GLLB-SC run on SnGeSeTe (Pmn21), uniaxial strain ∥ [100]: +1.5% finished: me* = 0.24 m_e
DFT (PBEsol) run on In4AlP5 (R3m), with the lattice vectors of In4AlAs5 finished: me* = 0.03 m_e
TPSS run on Al2TeSe (R3m) finished: me* = 0.38 m_e
DFT-LDA run on La2GaAlO6 (C2/m), under biaxial strain of +0.5% in the (001) plane finished: me* = 0.67 m_e
TPSS run on CaMg2Bi2 (P-3m1) finished: me* = 0.05 m_e
DFT (PBE) run on Sr2HfGeO6 (Fm-3m) finished: me* = 0.37 m_e
DFT (PBEsol) run on CdZnS2 (R3m), uniaxial strain ∥ [0001]: -0.8% finished: me* = 0.14 m_e
TASK run on Cd5Pb3Te8 (Cm) finished: me* = 0.34 m_e